A Si-site vacancy complexed with a Hf substitutional on Si (VSi–HfSi) in β-silicon nitride was studied in PBE0 (remark: Hf_Si–v_Si(-4) may not be converged; Hf_Si–v_Si can rearrange into a lower defect; v_Si(-4) may not be converged; v_Si can rearrange into a lower defect), where its binding energy (energy cost of separating the pair) for (Hf_Si–V_Si) (q = -4) from Hf_Si (q = 0) + V_Si (q = -4) equals 2.35 eV.